1. argutite (GeO2), biaxially strained by -3% in the (001) plane: rigid-ion Morse (force field) total energy per atom referenced to zero strain 29.35 meV/atom, mean biaxial stress (tension positive) -17.57 GPa
2. RuCo3NiSi10 [Imm2, #44], biaxially strained by +1% in the (001) plane: r2SCAN V/N 13 Å^3/atom
3. PtVGeSi [Pm], +3% biaxial strain in the (001) plane: PBEsol density of electronic states g(E) within roughly 0.2 eV on either side of the Fermi level 0.671 states/eV per atom, total energy per atom referenced to zero strain 18.68 meV/atom, mean biaxial stress (tension positive) 6.387 GPa
4. ordered Hf0.5Zr0.5Mn2 [P6_3mc, #186], spin-unpolarized: PBEsol density of electronic states g(E) within roughly 0.4 eV on either side of the Fermi level 1.326 states/eV per atom, energy relative to the FM-initialized state 1.99 meV per Mn atom